Computed values

PBEsol+SOC gives CrK3O8 (I-42m, #121) a maximum local spin moment of 1.097 Bohr magnetons and a maximum on-site orbital magnetic moment (absolute value) of 0.029 Bohr magnetons.
HSE12 predicts that the CoCu2Sr2O2S2 (100) surface (I4/mmm, #139) (5.7 Å thin film) has a maximum local spin moment of 2.574 Bohr magnetons.
In the lab, Cr2TeO6 (P42/mnm) shows an ordered moment of 2.45 μB (for Cr, 4.2 K). DFT-r2SCAN gives inverse trirutile Cr2TeO6 a maximum local spin moment of 2.561 Bohr magnetons.
DFT-r2SCAN gives AuCrSe4 (P2/m, #10) a maximum local spin moment of 2.992 Bohr magnetons.
DFT (LDA) predicts that the VMnRbCl6 (11-20) surface (P312, #149) (6.3 Å thin film) has a maximum local spin moment of 4.277 Bohr magnetons.
DFT-r2SCAN gives a neutral Bi-on-Ca antisite defect (BiCa) in BiAgCaSr (F-43m, #216) (calculated in a cell of 32 atoms) a maximum local spin moment of 0.302 Bohr magnetons.
DFT-HSE06 gives the (100) surface of GdAlO3 perovskite (Pnma) (5.3 Å film) a maximum local spin moment of 6.924 Bohr magnetons.
DFT-HSE06 predicts that the (11-20) surface of MnPbTeO6 (P312) (10.2 Å film) (remark: not the ground state) has a maximum local spin moment of 2.720 Bohr magnetons.
As measured, MnRbCl3 (phase not stated) has an ordered moment of 4.2 μB (for Mn, 4.2 K, from (102) magnetic line, neutron diffraction). DFT-r2SCAN gives MnRbCl3 (P4/mbm, #127) (remark: not the ground state) a maximum local spin moment of 4.556 Bohr magnetons.
mBEEF gives NdRbO2 (R-3m, #166) a maximum local spin moment of 2.717 Bohr magnetons.
DFT-r2SCAN predicts that a C substitutional on B (CB) in Rb2B2Se7 (P-1, #2) (substituted fraction x = 1/8) has a maximum local spin moment of 0.222 Bohr magnetons.
DFT (LDA) gives the Mn2As2O7 (110) surface (C2/m, #12) (10.4 Å thin film) (remark: not the ground state) a maximum local spin moment of 4.750 Bohr magnetons.
DFT-r2SCAN predicts that Cu4AgF8 (C2/m, #12) has a maximum local spin moment of 0.625 Bohr magnetons.
DFT-r2SCAN gives a N substitutional on O (NO) (next to 2 Ti) in Ti2HfBa3O9 (Amm2, #38) (11.1% N-doped) (remark: doubtful) a maximum local spin moment of 0.601 Bohr magnetons.
PBEsol+SOC gives LaCmCl6 (P-6) a maximum local spin moment of 6.480 Bohr magnetons, a maximum on-site orbital magnetic moment (absolute value) of 0.091 Bohr magnetons and a ΔE_mix (CmCl3–LaCl3, P63/m end members) of 4.179 meV per atom.
HSE06+D3(BJ) gives a Si substitutional on N (Si(N)) in VNCl4 (P-1, #2) (substituted fraction x = 1/6) (remark: doubtful: differences from other cells or methods may come from unequal k-meshes, smearings or other settings) a maximum local spin moment of 1.909 Bohr magnetons.
DFT-HSE06 gives HfCuMgO4 (Imma, #74) a maximum local spin moment of 0.804 Bohr magnetons.
TM predicts that the EuRbS2 (11-20) surface (R-3m, #166) (4.1 Å thin film) has a maximum local spin moment of 6.151 Bohr magnetons.
DFT (LDA) predicts that a neutral Sb vacancy (VSb) (3-fold site) in InSb2Se3 (P-3m1, #164) (calculated in a cell of 48 atoms) has a maximum local spin moment of 0.208 Bohr magnetons.
r2SCANh predicts that DyLiRbCsBr6 (Pmmm, #47) has a maximum local spin moment of 4.855 Bohr magnetons.
DFT-HSE06 gives the (110) surface of TiVO4 (Pmma) (6.6 Å film) a maximum local spin moment of 1.489 Bohr magnetons.
HISS gives the HNiOCl (11-20) surface (P63mc, #186) (5.0 Å thin film) a maximum local spin moment of 1.760 Bohr magnetons.
DFT-r2SCAN predicts that CsFeMo2O8 (P-3) (remark: not the ground state) has a maximum local spin moment of 4.075 Bohr magnetons.
HSE12s gives Ca2RhF8 (C2/m) a maximum local spin moment of 0.693 Bohr magnetons.